Simulation summary

amorphous In-Ga-Zn oxide (In:Ga:Zn = 1:3:2), O atom (bonded to 3 Ga and 1 Zn; 3.37 Å from the defect) at an O vacancy holding two H (charge 0; as two H on metals; the missing O was bonded to 2 Ga and 1 Zn; nearest metals Ga at 1.7 Å, Zn at 2.0 Å, Ga at 2.0 Å, Ga at 3.1 Å and In at 3.4 Å) by LAK on r2SCAN geometries (remark: such values missed their lab check; a learned potential made the glass) => NQCC C_Q for ¹⁷O -1.08 MHz
In-Zn-O in the amorphous phase (In:Zn at. ratio 2:1), O atom (bonded to 3 In and 1 Zn at 1.94 to 2.14 Å), defect-free, melt-quenched sample 2 by LAK on r2SCAN geometries (remark: such values missed their lab check; a learned potential made the glass) => NQCC C_Q for ¹⁷O -1.11 MHz
amorphous In-Ga-Zn-O (In:Ga:Zn = 3:1:2), O atom (bonded to 1 In and 3 Zn at 1.94 to 2.08 Å), defect-free, melt-quenched sample 2 by r2SCAN with semicore states (remark: such values missed their lab check; a learned potential made the glass) => NQCC C_Q for ¹⁷O 2.98 MHz
amorphous InGaZnO$_4$ with a low mass density of 5.24 g cm⁻³, O atom (bonded to 2 In and 2 Zn; to 2 In and 1 Zn without the defect; 3.28 Å from the defect) at an O vacancy holding two H (charge +2; as one H on metal and a hydroxyl; the missing O was bonded to 2 In and 2 Zn; nearest metals Zn at 1.9 Å, Zn at 2.0 Å, In at 2.3 Å, In at 2.7 Å and Ga at 3.5 Å) by HSE06 on r2SCAN geometries (remark: such values missed their lab check; a learned potential made the glass) => NQCC C_Q for ¹⁷O -2.01 MHz
In-Zn-O in the amorphous phase (In:Zn at. ratio 1:3), O atom (bonded to 1 In and 3 Zn; 2.81 Å from the defect) at interstitial H (charge -1; as a hydroxyl; nearest metals Zn at 2.3 Å, Zn at 2.3 Å, Zn at 2.4 Å, Zn at 2.5 Å and Zn at 2.7 Å) by HSE06 on r2SCAN geometries (remark: such values missed their lab check; a learned potential made the glass; it may ionize in a larger cell; metals trap two of the electrons, and in HSE06 such forms are almost never as stable as charge +1; includes a lasting rearrangement of the glass; the sign means little, as η is near 1) => NQCC C_Q for ¹⁷O -2.93 MHz
amorphous In-Ga-Zn oxide (In:Ga:Zn = 4:2:3), O atom (bonded to 2 In, 1 Ga and 1 Zn; 2.54 Å from the defect) at an O vacancy holding one H (charge -1; as H on metal; the missing O was bonded to 1 In, 1 Ga and 2 Zn; nearest metals Zn at 1.6 Å, In at 2.0 Å, In at 2.2 Å, Zn at 2.3 Å and Ga at 3.0 Å) by DFT (r2SCAN) (remark: such values missed their lab check; a learned potential made the glass; it may ionize in a larger cell; metals trap two of the electrons, and in HSE06 such forms are almost never as stable as charge +1) => NQCC C_Q for ¹⁷O 2.57 MHz, electric field gradient asymmetry parameter 0.59
In-Ga-O in the amorphous phase (In:Ga at. ratio 1:2), O atom (bonded to 4 Ga; 3.10 Å from the defect) at interstitial H (charge +1; as a hydroxyl; nearest metals Ga at 2.5 Å, Ga at 2.5 Å, Ga at 2.7 Å, Ga at 3.3 Å and Ga at 3.5 Å) by LAK on r2SCAN geometries (remark: such values missed their lab check; a learned potential made the glass) => NQCC C_Q for ¹⁷O 1.92 MHz
amorphous In-Ga-Zn-O (In:Ga:Zn = 10:1:1), O atom (bonded to 3 In and 1 Ga; to 2 In, 1 Ga and 1 Zn without the defect; 3.68 Å from the defect) at an O vacancy (charge +2; the missing O was bonded to 2 In and 1 Ga; nearest metals In at 2.0 Å, In at 2.2 Å, Ga at 2.3 Å, In at 3.6 Å and Zn at 3.8 Å) by HSE06 on r2SCAN geometries (remark: such values missed their lab check; a learned potential made the glass; includes a lasting rearrangement of the glass) => NQCC C_Q for ¹⁷O 1.77 MHz
amorphous In-Ga-Zn-O (In:Ga:Zn = 2:3:1), O atom (bonded to 2 In, 1 Ga and 1 Zn; 3.10 Å from the defect) at interstitial H (charge -1; as a hydroxyl; nearest metals Zn at 2.5 Å, Ga at 2.5 Å, Ga at 2.6 Å, Ga at 2.8 Å and Ga at 3.2 Å) by DFT (r2SCAN) (remark: such values missed their lab check; a learned potential made the glass; metals trap two of the electrons, and in HSE06 such forms are almost never as stable as charge +1) => NQCC C_Q for ¹⁷O -3.31 MHz, electric field gradient asymmetry parameter 0.13
amorphous Ga$_2$O$_3$, O atom (bonded to 4 Ga at 1.83 to 2.09 Å), defect-free, melt-quenched sample 3 by r2SCAN with semicore states (remark: such values missed their lab check; a learned potential made the glass) => NQCC C_Q for ¹⁷O -3.11 MHz
amorphous In-Ga-Zn-O (In:Ga:Zn = 1:1:4), O atom (bonded to 1 Ga and 2 Zn; to 1 Ga and 3 Zn without the defect; 3.51 Å from the defect) at an O vacancy holding one H (charge -1; as H on metal; the missing O was bonded to 4 Zn; nearest metals Zn at 1.5 Å, Zn at 1.7 Å, In at 2.1 Å, Zn at 2.7 Å and Zn at 3.3 Å) by HSE06 on r2SCAN geometries (remark: such values missed their lab check; a learned potential made the glass; it may ionize in a larger cell; metals trap two of the electrons, and in HSE06 such forms are almost never as stable as charge +1) => NQCC C_Q for ¹⁷O 4.06 MHz
Ga-Zn-O in the amorphous phase (Ga:Zn at. ratio 1:2), O atom (bonded to 1 Ga and 3 Zn; 2.86 Å from the defect) at interstitial H (charge -1; as H on metal; nearest metals Zn at 1.6 Å, Zn at 1.7 Å, Zn at 2.9 Å, Ga at 3.0 Å and Zn at 3.2 Å) by DFT (r2SCAN) (remark: such values missed their lab check; a learned potential made the glass; usually not the lowest form at this charge) => NQCC C_Q for ¹⁷O -1.94 MHz, electric field gradient asymmetry parameter 0.38